cyclo-[CH2CH2CHCHCH] on Si-terminated NbSi2(10-12) was studied in rev-vdW-DF2, where its closest C(ads)–Nb(surf) contact equals 2.26 Å, its closest C(ads)–Si(surf) contact equals 1.91 Å and its longest carbon-carbon bond length in the adsorbate equals 1.57 Å.